Calculated properties

Crystal; Symmetry; System; Theory; Remark; Result
atomic Br adsorbed on Mo/Si-terminated tetragonal MoSi2(110); -; -; RPBE//rev-vdW-DF2; the same calculation in rev-vdW-DF2 missed its lab check on binding energies; "harmonic free energy of adsorption at 10 Pa (200 °C) -1.83 eV; harmonic free energy of adsorption at 10 Pa (300 °C) -1.63 eV; harmonic free energy of adsorption at 10 Pa (400 °C) -1.43 eV"
CH2NH2* → CH2NH* + H* on the Si-terminated NbSi2(10-12) surface; -; -; optB88-vdW//rev-vdW-DF2; not checked against measurements; reaction energy (each species adsorbed separately) -0.05 eV
α-silicon nitride; P31c, No. 159; interstitial Au atom; r²SCAN with HSE06 band edges; a lower state may be missing; "zero phonon line (hole capture at charge 0) 3.56 eV; relaxation energy (hole capture at charge 0) 0.82 eV; mean phonon energy (hole capture at charge 0) 72 meV; lower bound on the Huang Rhys factor (hole capture at charge 0) 11.4; classical barrier to nonradiative capture (hole capture at charge 0) 2.26 eV; emission width at 300 K (hole capture at charge 0) 0.61 eV"
ZnO (zinc oxide); -; Y on the Zn site, direction-averaged, q = +1, n_def = 1e20 cm⁻³, carrier-phonon scattering not included; HSE06 (partly with r²SCAN force constants) + T-matrix and Boltzmann transport; "the same calculation in r2SCAN missed its lab check on dopants that give free carriers; the defect's scattering is probably a little low"; "lattice thermal conductivity at 200 K 52.7 W/(m K); lattice thermal conductivity at 400 K 26.8 W/(m K); lattice thermal conductivity at 600 K 17.6 W/(m K)"
indium on the boron site in freestanding monolayer h-BN; -; -; r²SCAN+rVV10; such values missed their lab check; "transition level above valence band (0/-1) 2.45 eV; transition level relative to the vacuum level (0/-1) -3.59 eV"
rutile tin dioxide; -; interstitial Fe atom, q = +3, 5 unpaired e⁻, directional avg., excl. free-carrier scattering; HSE06 (partly with r²SCAN force constants) + T-matrix and Boltzmann transport; "the same calculation in r2SCAN missed its lab check on dopants that give free carriers; the defect's scattering is probably a little low; leaves out scattering by the defect's spin or reorientation"; "threshold defect concentration (lowering the lattice thermal conductivity at 300 K by 10%) 9.7e+18 cm⁻³; threshold defect concentration (lowering the lattice thermal conductivity at 300 K by 50%) 1.4e+20 cm⁻³"
polar orthorhombic (Pca21) HfO2 with N on 3.12% of the anion sites and compensating vacancies on 1.56% of the O sites; -; Hf32O61N2 supercell, +2% biaxial strain in the (001) film plane, monodomain, long axis in direction 1 and fluorite-referenced polarization in direction 3; r²SCAN+rVV10; not checked against measurements; "piezoelectric constant e33 -1.70 C/m²; piezoelectric constant e31 -2.53 C/m²; piezoelectric constant e32 -1.55 C/m²; piezoelectric constant e15 -0.47 C/m²; piezoelectric constant e24 0.45 C/m²"
splitting of CCHCC* into co-products CHC* and C2* on the (10-15) face of ruthenium; -; -; rev-vdW-DF2; this method missed its lab check; activation barrier from the adsorbed reactant 0.58 eV